DFT results

Crystal & Symmetry & Case & Functional & Remark & Result \\
\hline
Mg5NiAg4 & P4/mmm, no. 123 & - & DFT-r2SCAN & - & elastic constant C11 98.7 GPa; elastic constant C12 60.0 GPa; elastic constant C13 68.6 GPa; elastic constant C33 83.3 GPa; elastic constant C44 58.3 GPa; elastic constant C66 50.9 GPa \\
FeNi2Cu & Pmmm & - & DFT-r2SCAN & - & spectral position of the reflectivity minimum 610 nm; dip reflectance 61 % \\
Zr2ZnAl3 & R-3m, no. 166 & - & DFT-r2SCAN & - & absolute value of the nuclear quadrupole coupling constant of zinc 5.88 MHz; highest Zn NQR frequency 1.77 MHz; main component V_zz of the EFG tensor at Al 1.05 ×10²¹ V/m²; EFG asymmetry parameter η at the Al site 0.22; absolute value of the nuclear quadrupole coupling constant of aluminum 3.71 MHz; highest Al NQR frequency 1.10 MHz \\
ScHf5Co6 & Immm, no. 71 & - & DFT-r2SCAN & - & Sc atomic magnetic moment μ(Sc) -0.23 μB \\
SrLuCuSeS2 & Cmcm, no. 63 & - & r²SCAN shifted to the HSE06 gap & - & calculated excess of the optical onset over the energy gap 0.84 eV; direct optical absorption onset E_onset at 10 μm⁻¹ 3.99 eV; linear absorption coefficient (direct transitions, 589 nm) 0.00 per μm; limiting efficiency of a 0.5-micrometre-thick solar cell based on the direct absorption spectrum 6.2 % \\
TiZn6Al & Cmmm, no. 65 & - & DFT-r2SCAN & - & compression modulus 96 GPa \\
Tl2Ra2Ca2Cu3O10 & Imm2, no. 44 & - & DFT-r2SCAN & Two compounds that might be among its lowest competing phases, Tl7Ra8Ca8Cu12O39 (structure by analogy, space group I4/mmm, with 74 atoms in its primitive cell) and Tl5Ra6Ca6Cu9O29 (structure by analogy, space group P4/mmm, with 55 atoms in its primitive cell), went uncalculated, so the energy above the hull may be too low & ΔE_hull 12 meV atom⁻¹ \\
Y2Ag2Al & Immm, no. 71 & - & DFT-r2SCAN & - & imaginary part of the interband dielectric function at 0.5 eV 65; imaginary part of the interband dielectric function at 0.75 eV 41; imaginary part of the interband dielectric function at 1 eV 43; imaginary part of the interband dielectric function at 1.25 eV 35; imaginary part of the interband dielectric function at 1.5 eV 24; imaginary part of the interband dielectric function at 2 eV 11 \\
Sc3Rh2Si4 & C2/m, no. 12 & - & DFT-r2SCAN & - & volume-normalised absorption cross-section of a small spherical particle in water over 400–700 nm 15 μm²/μm³; volume-normalised absorption cross-section of a small spherical particle in water over 700–1350 nm 5.5 μm²/μm³ \\
ScZrIr & Pnma, no. 62 & - & DFT-r2SCAN & - & elastic constant C11 144 GPa; elastic constant C12 92.2 GPa; elastic constant C13 92.5 GPa; elastic constant C22 180 GPa; elastic constant C23 108 GPa; elastic constant C33 189 GPa \\
CsAsH2 & Pmmn, no. 59 & - & r²SCAN+rVV10 & - & electron occupation of the 5p subshell per cesium atom 6.0; VBM-referenced center of mass of the occupied Cs 5p partial DOS -8.80 eV; electron occupation of the 4s subshell per arsenic atom 1.6; VBM-referenced center of mass of the occupied As 4s partial DOS -10.12 eV; electron occupation of the 4p subshell per arsenic atom 4.0; VBM-referenced center of mass of the occupied As 4p partial DOS -2.23 eV \\
VPO4·2H2O & P21/c, no. 14 & - & r²SCAN+U & - & V atomic magnetic moment μ(V) 1.55 μB \\
SrSnSe2 & P21/c, no. 14 & - & r²SCAN+rVV10 & - & electron effective mass m_e* along the b direction 0.17 mₑ; out-of-plane (⊥ ab) electron effective mass m* 0.29 mₑ; electron effective mass along the a axis 0.91 mₑ \\
Al2Np2O5 & P4/mmm & 237Np Mössbauer spectrum & DFT-r2SCAN & - & average isomer shift relative to NpAl2 35 mm/s \\
Ba2CaIn2O6 & I4/mmm, no. 139 & - & DFT-r2SCAN & - & main component V_zz of the EFG tensor at Ba -7.10 ×10²¹ V/m²; EFG asymmetry parameter η at the Ba site 0.00; absolute value of the nuclear quadrupole coupling constant of barium 40.5 MHz; highest Ba NQR frequency 20.3 MHz; main component V_zz of the EFG tensor at Ca -0.29 ×10²¹ V/m²; EFG asymmetry parameter η at the Ca site 0.00 \\
AgGa11Sn & C2/m & - & DFT-r2SCAN & - & imaginary part of the interband dielectric function at 3 eV 6.9; imaginary part of the interband dielectric function at 5 eV 1.9 \\